Simulation summary

Nb2 Se3 Te1 (space group P3m1), Sb_Se (site 1 of 3), under +1% of biaxial strain in the (0001) plane, 8.33% Sb
functional: PBE+D3(BJ)
D(E) averaged from about 0.4 eV below to about 0.4 eV above E_F: 0.695 states/eV per atom

Al1 As4 Ga4 P1 (space group Imm2)
functional: r2SCAN+D4
electron effective mass: 0.09 m_0